First-principles data

ferroelectric orthorhombic hafnium dioxide, vacant O site next to Y substituting for Hf (VO–YHf), charge +2, spin 1/2, on the O site with 3 Hf at a mean 2.10 Å, about C1 symmetry, nucleus: Hf with 7 O at 2.08 to 2.23 Å, 2.11 Å from the atom with the most spin; PBEsol on HSE06 geometries (remark: the electron may be partly the host's own; the isotropic part lacks core polarization); isotropic ¹⁷⁷Hf hyperfine coupling a -12.8 MHz; axial ¹⁷⁷Hf hyperfine coupling b (A∥ = a + 2b) -0.27 MHz
aluminium nitride (AlN), Li substituting for Al next to Hf substituting for Al (LiAl–HfAl), charge 0, spin 1/2, about C1 symmetry, nucleus: Hf with 5 N at 1.97 to 2.81 Å, part of the defect, 4.45 Å from the atom with the most spin; r2SCAN on HSE06 geometries (remark: the isotropic part lacks core polarization); isotropic ¹⁷⁷Hf hyperfine coupling a -0.51 MHz; axial ¹⁷⁷Hf hyperfine coupling b (A∥ = a + 2b) 0.53 MHz